Calculated properties

hexagonal close-packed Al (10-10) surface, 12.3 Å film / DFT (PBE) (remark: doubtful: it includes the strain energy of another functional's geometry) / E_surf 0.81 J m⁻² [experiment: Al (Fm-3m): mean surface energy 1.14 J/m² (at 23-32% of melting temperature, possibly oxidized surface, void annealing)]
AlGaSb2 [P3m1] / PET-OMAD-S (machine-learned potential) / compression modulus 49 GPa
FeCoNi [I4mm] / WC (remark: doubtful: it includes the strain energy of another functional's geometry) / formation energy per atom 0.00 eV atom⁻¹
CoCu [P-6m2], (11-20) surface, 7.5 Å film / DFT (PBE) / E_surf 1.91 J m⁻²
NaMo3Se3 (0001) surface [P6_3/m], 6.7 Å film / DFT (PBEsol) / calculated VBM–CBM gap 0.00 eV
Ta2Nb2As4Sb3P [Cm] / DFT (PBEsol) / formation energy per atom -0.42 eV atom⁻¹
Sn4S6TeSe [R3m] / DFT (PBE) / compression modulus 35 GPa
Al2CO (11-20) surface [R3m], 9.7 Å film / DFT (PBEsol) / E_surf 1.44 J m⁻²
Ta2CP [P4/mmm] / PBE+rVV10L / density of states N(E) averaged over approximately E_F ± 0.4 eV 0.451 states/eV per atom
Ga8PN7 [Fm-3m] / DFT (PBE) (remark: doubtful: the cell and its end members may not have kept one structure) / energy of mixing ΔE_mix (reference states: GaN and GaP, both in space group Fm-3m) 179.1 meV atom⁻¹
TiGeO4 (100) surface [Pmn2_1], 7.3 Å film / DFT (PBE) / ionization potential 6.06 eV
chalcopyrite ZnGeAs2, aluminum replacing zinc (Al(Zn)), 1 in 8 / DFT (r2SCAN) / a 5.701 angstrom / c 11.25 angstrom / average of the 4 shortest interatomic distances from the doping site 2.473 angstrom / volumetric strain based on volume per atom 1.304 %
Sn2Si3Ge5 [Imm2] / PET-OMat-S (machine-learned potential) / formation energy per atom 0.06 eV atom⁻¹
WCrSi4 (100) surface [C2/m], 3.8 Å film / rev-vdW-DF2 (remark: doubtful) / workfunction 4.50 eV
AuAg3, (0001)-oriented film, about 10 Å thick, with Mg for the outermost Ag / DFT (PBE) / workfunction 4.15 eV
tellurantimony (Sb2Te3), 2D slab, 2 layers / DFT (LDA) (remark: doubtful: the k-points may have missed a band edge, or a crossing of bands) / ionization potential 4.95 eV